Simulation summary

- Ta2Te (P4/nmm): r²SCAN+rVV10 intermediate-to-maximum principal plasma frequency ratio 1, total solar absorptance of a smooth, flat surface 48 %, visible light transmittance of a film 10 nm thick 22 %, negative of the ratio of the real to the imaginary part of the permittivity at 633 nm 0.00, R at 633 nm 53 %, polarization contrast in reflectance at 633 nm 5 points
- RbNi4As3 (P4/mmm): r²SCAN+rVV10 intermediate-to-maximum principal plasma frequency ratio 1, total solar absorptance of a smooth, flat surface 45 %, visible light transmittance of a film 10 nm thick 39 %, negative of the ratio of the real to the imaginary part of the permittivity at 633 nm 0.50, R at 633 nm 61 %, polarization contrast in reflectance at 633 nm 13 points
- IrGa2 (Fm-3m, cubic): r²SCAN+rVV10 intermediate-to-maximum principal plasma frequency ratio 1, total solar absorptance of a smooth, flat surface 30 %, visible light transmittance of a film 10 nm thick 32 %, negative of the ratio of the real to the imaginary part of the permittivity at 633 nm 0.91, R at 633 nm 67 %, polarization contrast in reflectance at 633 nm 0 points
- ScZr3N (Pm-3m, cubic): r²SCAN intermediate-to-maximum principal plasma frequency ratio 1, total solar absorptance of a smooth, flat surface 44 %, visible light transmittance of a film 10 nm thick 30 %, negative of the ratio of the real to the imaginary part of the permittivity at 633 nm 0.00, R at 633 nm 45 %, polarization contrast in reflectance at 633 nm 0 points
- Ni3Sn-type Sc3In: r²SCAN intermediate-to-maximum principal plasma frequency ratio 0.90, total solar absorptance of a smooth, flat surface 47 %, visible light transmittance of a film 200 nm thick 0.00 %, negative of the ratio of the real to the imaginary part of the permittivity at 555 nm 0.13, R at 555 nm 49 %, polarization contrast in reflectance at 555 nm 3 points
- Nb8Ru (Fmmm, orthorhombic): r²SCAN+rVV10 intermediate-to-maximum principal plasma frequency ratio 0.99, total solar absorptance of a smooth, flat surface 30 %, visible light transmittance of a film 10 nm thick 14 %, negative of the ratio of the real to the imaginary part of the permittivity at 633 nm 0.17, R at 633 nm 64 %, polarization contrast in reflectance at 633 nm 3 points
- Mn3GeC (I4/mcm, tetragonal): r²SCAN intermediate-to-maximum principal plasma frequency ratio 1, total solar absorptance of a smooth, flat surface 45 %, visible light transmittance of a film 200 nm thick 0.00 %, negative of the ratio of the real to the imaginary part of the permittivity at 555 nm 0.00, R at 555 nm 52 %, polarization contrast in reflectance at 555 nm 3 points
- A15 Nb3Al (Pm-3n): r²SCAN intermediate-to-maximum principal plasma frequency ratio 1, total solar absorptance of a smooth, flat surface 36 %, visible light transmittance of a film 10 nm thick 18 %, negative of the ratio of the real to the imaginary part of the permittivity at 633 nm 0.10, R at 633 nm 61 %, polarization contrast in reflectance at 633 nm 0 points